Relaxed structures from a DFT study of HCO adsorbed on Ru(0001) precovered with 11.8 F per nm²

They can include metastable forms and reference structures, such as a clean host or a free molecule. Learned potentials proposed many of the starting structures, and made any amorphous part.

A slab (CF12HORu64), relaxed in rev-vdW-DF2 with the first 32 atoms held:
79
Lattice="10.8425 0 0 -5.4212 9.3898 0 0 0 22.5" pbc="T T F"
Ru 0 1.565 6
Ru 2.711 1.565 6
Ru 5.421 1.565 6
Ru 8.132 1.565 6
Ru -1.355 3.912 6
Ru 1.355 3.912 6
Ru 4.066 3.912 6
Ru 6.777 3.912 6
Ru -2.711 6.26 6
Ru 0 6.26 6
Ru 2.711 6.26 6
Ru 5.421 6.26 6
Ru -4.066 8.607 6
Ru -1.355 8.607 6
Ru 1.355 8.607 6
Ru 4.066 8.607 6
Ru 1.355 0.783 8.138
Ru 4.066 0.783 8.138
Ru 6.777 0.783 8.138
Ru 9.487 0.783 8.138
Ru 0 3.13 8.138
Ru 2.711 3.13 8.138
Ru 5.421 3.13 8.138
Ru 8.132 3.13 8.138
Ru -1.355 5.477 8.138
Ru 1.355 5.477 8.138
Ru 4.066 5.477 8.138
Ru 6.777 5.477 8.138
Ru -2.711 7.825 8.138
Ru 0 7.825 8.138
Ru 2.711 7.825 8.138
Ru 5.421 7.825 8.138
Ru -0.008 1.575 10.274
Ru 2.708 1.562 10.261
Ru 5.418 1.562 10.273
Ru 8.133 1.554 10.256
Ru -1.34 3.904 10.268
Ru 1.362 3.91 10.26
Ru 4.075 3.894 10.266
Ru 6.769 3.909 10.286
Ru -2.723 6.26 10.272
Ru 0 6.253 10.264
Ru 2.704 6.271 10.265
Ru 5.432 6.267 10.282
Ru -4.075 8.601 10.269
Ru -1.357 8.602 10.308
Ru 1.354 8.606 10.27
Ru 4.066 8.601 10.294
Ru 1.343 0.78 12.327
Ru 6.787 0.788 12.329
Ru 9.496 0.786 12.317
Ru 4.05 0.86 12.325
Ru 2.733 3.073 12.31
Ru 8.154 3.128 12.291
Ru 4.021 5.435 12.296
Ru -1.371 5.49 12.314
Ru 1.327 5.508 12.31
Ru -2.811 7.784 12.321
Ru 0.097 7.761 12.338
Ru 2.713 7.811 12.342
Ru 5.419 3.138 12.355
Ru 6.762 5.434 12.356
Ru 5.423 7.804 12.406
Ru -0.071 3.123 12.481
F -1.315 8.596 13.741
F 4.021 2.275 13.942
F 1.41 3.853 13.855
F 6.196 4.241 13.99
F 1.241 6.993 13.961
F -4.04 7.125 13.955
F 4.046 7.726 13.959
F 9.537 0.744 14.24
F 1.484 0.777 14.23
F 6.665 0.753 14.225
F 3.764 5.2 14.167
F -1.349 5.696 14.223
C -1.072 2.993 14.279
O 8.55 3.131 14.356
H -0.43 2.92 15.181

A slab (CF12HORu64), relaxed in rev-vdW-DF2 with the first 32 atoms held:
79
Lattice="10.8425 0 0 -5.4212 9.3898 0 0 0 22.5" pbc="T T F"
Ru 0 1.565 6
Ru 2.711 1.565 6
Ru 5.421 1.565 6
Ru 8.132 1.565 6
Ru -1.355 3.912 6
Ru 1.355 3.912 6
Ru 4.066 3.912 6
Ru 6.777 3.912 6
Ru -2.711 6.26 6
Ru 0 6.26 6
Ru 2.711 6.26 6
Ru 5.421 6.26 6
Ru -4.066 8.607 6
Ru -1.355 8.607 6
Ru 1.355 8.607 6
Ru 4.066 8.607 6
Ru 1.355 0.783 8.138
Ru 4.066 0.783 8.138
Ru 6.777 0.783 8.138
Ru 9.487 0.783 8.138
Ru 0 3.13 8.138
Ru 2.711 3.13 8.138
Ru 5.421 3.13 8.138
Ru 8.132 3.13 8.138
Ru -1.355 5.477 8.138
Ru 1.355 5.477 8.138
Ru 4.066 5.477 8.138
Ru 6.777 5.477 8.138
Ru -2.711 7.825 8.138
Ru 0 7.825 8.138
Ru 2.711 7.825 8.138
Ru 5.421 7.825 8.138
Ru 2.707 6.266 10.241
Ru 0.014 1.568 10.262
Ru 2.716 1.564 10.272
Ru 5.424 1.57 10.273
Ru 8.139 1.569 10.255
Ru -1.34 3.906 10.317
Ru 1.362 3.906 10.265
Ru 4.072 3.904 10.298
Ru 6.781 3.901 10.262
Ru -2.698 6.263 10.262
Ru 0.007 6.258 10.268
Ru 5.411 6.266 10.25
Ru -4.053 8.608 10.294
Ru -1.355 8.597 10.28
Ru 1.371 8.595 10.271
Ru 4.053 8.603 10.267
Ru 1.358 0.812 12.317
Ru 4.089 0.772 12.33
Ru 6.798 0.756 12.286
Ru 9.507 0.792 12.31
Ru 0.13 3.063 12.34
Ru 2.673 3.116 12.326
Ru 1.36 5.483 12.323
Ru 4.046 5.535 12.28
Ru 6.724 5.497 12.286
Ru 0.032 7.817 12.316
Ru 5.409 7.824 12.286
Ru 5.527 3.1 12.392
Ru 8.035 3.109 12.357
Ru -1.39 5.569 12.36
Ru -2.654 7.75 12.404
Ru 2.747 7.847 12.52
F -1.254 3.847 13.729
F 4.071 3.782 13.803
F -3.965 8.675 13.846
F 1.371 2.375 13.96
F 6.822 2.983 14.043
F -2.019 6.605 14.036
F 4.029 6.95 13.96
F 4.011 0.846 14.225
F 9.718 0.869 14.223
F 1.429 5.353 14.226
F 6.453 5.591 14.169
F 0.092 7.778 14.242
O 7.011 0.436 14.34
C 2.12 8.718 14.28
H 2.41 8.154 15.19

A slab (CF12HORu64), relaxed in rev-vdW-DF2 with the first 32 atoms held:
79
Lattice="10.8425 0 0 -5.4212 9.3898 0 0 0 22.5" pbc="T T F"
Ru 0 1.565 6
Ru 2.711 1.565 6
Ru 5.421 1.565 6
Ru 8.132 1.565 6
Ru -1.355 3.912 6
Ru 1.355 3.912 6
Ru 4.066 3.912 6
Ru 6.777 3.912 6
Ru -2.711 6.26 6
Ru 0 6.26 6
Ru 2.711 6.26 6
Ru 5.421 6.26 6
Ru -4.066 8.607 6
Ru -1.355 8.607 6
Ru 1.355 8.607 6
Ru 4.066 8.607 6
Ru 1.355 0.783 8.138
Ru 4.066 0.783 8.138
Ru 6.777 0.783 8.138
Ru 9.487 0.783 8.138
Ru 0 3.13 8.138
Ru 2.711 3.13 8.138
Ru 5.421 3.13 8.138
Ru 8.132 3.13 8.138
Ru -1.355 5.477 8.138
Ru 1.355 5.477 8.138
Ru 4.066 5.477 8.138
Ru 6.777 5.477 8.138
Ru -2.711 7.825 8.138
Ru 0 7.825 8.138
Ru 2.711 7.825 8.138
Ru 5.421 7.825 8.138
Ru 1.365 3.916 10.219
Ru 0 1.578 10.297
Ru 2.714 1.572 10.269
Ru 5.415 1.562 10.29
Ru 8.131 1.563 10.276
Ru -1.334 3.912 10.282
Ru 4.068 3.918 10.265
Ru 6.766 3.911 10.282
Ru -2.702 6.256 10.265
Ru 0.008 6.251 10.284
Ru 2.716 6.27 10.29
Ru 5.426 6.257 10.284
Ru -4.062 8.612 10.278
Ru -1.35 8.605 10.276
Ru 1.356 8.608 10.298
Ru 4.072 8.604 10.273
Ru 1.323 0.766 12.349
Ru 6.77 0.842 12.343
Ru 9.496 0.773 12.313
Ru 2.677 3.139 12.258
Ru 8.147 3.151 12.3
Ru -1.355 5.497 12.334
Ru 1.358 5.452 12.327
Ru 4.087 5.489 12.349
Ru 6.798 5.472 12.334
Ru -2.738 7.807 12.319
Ru 2.721 7.833 12.315
Ru 5.417 7.818 12.317
Ru 4.082 0.721 12.365
Ru 5.441 3.119 12.392
Ru -0.014 7.85 12.369
Ru -0.023 3.132 12.493
F 8.136 0.084 13.921
F 2.715 1.454 13.883
F 4.271 4.073 13.918
F 1.283 6.926 13.898
F 4.198 6.936 13.935
F 0.13 0.057 13.963
F 6.141 2.066 14.017
F 1.277 4.004 13.97
F -0.47 9.083 14.001
C -1.03 2.829 14.235
F 6.722 5.431 14.223
F -1.234 5.581 14.232
F -2.859 7.9 14.203
O 8.596 2.995 14.363
H -0.397 2.635 15.129

A slab (CF12HORu64), relaxed in rev-vdW-DF2 with the first 32 atoms held:
79
Lattice="10.8425 0 0 -5.4212 9.3898 0 0 0 22.5" pbc="T T F"
Ru 0 1.565 6
Ru 2.711 1.565 6
Ru 5.421 1.565 6
Ru 8.132 1.565 6
Ru -1.355 3.912 6
Ru 1.355 3.912 6
Ru 4.066 3.912 6
Ru 6.777 3.912 6
Ru -2.711 6.26 6
Ru 0 6.26 6
Ru 2.711 6.26 6
Ru 5.421 6.26 6
Ru -4.066 8.607 6
Ru -1.355 8.607 6
Ru 1.355 8.607 6
Ru 4.066 8.607 6
Ru 1.355 0.783 8.138
Ru 4.066 0.783 8.138
Ru 6.777 0.783 8.138
Ru 9.487 0.783 8.138
Ru 0 3.13 8.138
Ru 2.711 3.13 8.138
Ru 5.421 3.13 8.138
Ru 8.132 3.13 8.138
Ru -1.355 5.477 8.138
Ru 1.355 5.477 8.138
Ru 4.066 5.477 8.138
Ru 6.777 5.477 8.138
Ru -2.711 7.825 8.138
Ru 0 7.825 8.138
Ru 2.711 7.825 8.138
Ru 5.421 7.825 8.138
Ru 0.014 1.57 10.295
Ru 2.71 1.564 10.263
Ru 5.448 1.576 10.274
Ru 8.131 1.578 10.261
Ru -1.35 3.916 10.289
Ru 1.357 3.925 10.27
Ru 4.079 3.912 10.254
Ru 6.789 3.904 10.259
Ru -2.693 6.263 10.296
Ru 0.012 6.254 10.27
Ru 2.733 6.268 10.286
Ru 5.439 6.263 10.277
Ru -4.05 8.616 10.274
Ru -1.354 8.606 10.263
Ru 1.36 8.614 10.252
Ru 4.08 8.616 10.277
Ru 4.106 0.81 12.284
Ru 9.461 0.83 12.285
Ru 2.729 3.135 12.302
Ru 0.031 3.182 12.331
Ru 6.808 5.437 12.285
Ru 1.359 5.486 12.323
Ru 0.015 7.839 12.305
Ru 5.415 7.818 12.325
Ru 2.707 7.9 12.325
Ru 1.453 0.734 12.411
Ru 6.839 0.753 12.395
Ru 8.16 3.148 12.446
Ru 5.428 3.177 12.386
Ru 4.157 5.424 12.353
Ru -1.258 5.463 12.359
Ru -2.711 7.911 12.389
F 2.752 6.238 13.811
F 0.522 1.794 13.892
F -2.234 6.566 13.88
C 5.717 1.707 13.956
F 8.887 2.084 14.03
F 7.571 4.294 14.027
F 5.018 4.488 14.009
F 0.022 4.725 13.95
F -3.148 9.124 14.036
F 2.366 9.141 13.999
F 2.701 3.233 14.197
F 0.097 7.77 14.201
F 5.31 7.77 14.225
O 4.638 1.112 14.259
H 6.362 2.088 14.776

A slab (CF12HORu64), relaxed in rev-vdW-DF2 with the first 32 atoms held:
79
Lattice="10.8425 0 0 -5.4212 9.3898 0 0 0 22.5" pbc="T T F"
Ru 0 1.565 6
Ru 2.711 1.565 6
Ru 5.421 1.565 6
Ru 8.132 1.565 6
Ru -1.355 3.912 6
Ru 1.355 3.912 6
Ru 4.066 3.912 6
Ru 6.777 3.912 6
Ru -2.711 6.26 6
Ru 0 6.26 6
Ru 2.711 6.26 6
Ru 5.421 6.26 6
Ru -4.066 8.607 6
Ru -1.355 8.607 6
Ru 1.355 8.607 6
Ru 4.066 8.607 6
Ru 1.355 0.783 8.138
Ru 4.066 0.783 8.138
Ru 6.777 0.783 8.138
Ru 9.487 0.783 8.138
Ru 0 3.13 8.138
Ru 2.711 3.13 8.138
Ru 5.421 3.13 8.138
Ru 8.132 3.13 8.138
Ru -1.355 5.477 8.138
Ru 1.355 5.477 8.138
Ru 4.066 5.477 8.138
Ru 6.777 5.477 8.138
Ru -2.711 7.825 8.138
Ru 0 7.825 8.138
Ru 2.711 7.825 8.138
Ru 5.421 7.825 8.138
Ru 0.004 1.563 10.285
Ru 2.717 1.561 10.274
Ru 5.435 1.568 10.264
Ru 8.143 1.568 10.281
Ru -1.36 3.91 10.293
Ru 1.355 3.91 10.284
Ru 4.077 3.916 10.289
Ru 6.765 3.909 10.263
Ru -2.713 6.276 10.286
Ru 0.005 6.271 10.275
Ru 2.72 6.264 10.299
Ru 5.426 6.263 10.295
Ru -4.059 8.6 10.276
Ru -1.347 8.612 10.276
Ru 1.364 8.615 10.279
Ru 4.068 8.597 10.251
Ru 4.099 0.797 12.323
Ru 6.783 0.799 12.328
Ru 9.494 0.764 12.335
Ru 0.007 3.119 12.32
Ru 2.71 3.118 12.311
Ru 5.421 3.12 12.335
Ru -1.332 5.508 12.303
Ru 1.352 5.475 12.316
Ru 0.032 7.839 12.328
Ru 2.682 7.835 12.345
Ru 1.396 0.808 12.351
Ru 8.118 3.159 12.365
Ru 4.066 5.461 12.405
Ru 6.845 5.463 12.406
Ru -2.664 7.846 12.352
Ru 5.453 7.842 12.352
F 1.391 2.217 13.935
F 9.333 2.186 13.915
F 2.678 4.614 13.903
F -0.096 4.691 13.909
F -1.433 7.158 13.948
F 4.052 8.675 13.923
F 7.785 4.512 14.017
C 5.888 6.468 13.979
F 1.419 7.271 13.956
F -3.721 8.876 13.968
F 6.888 0.745 14.214
F 4.058 0.757 14.211
F 5.4 3.168 14.225
O 4.786 5.933 14.292
H 6.526 6.873 14.791
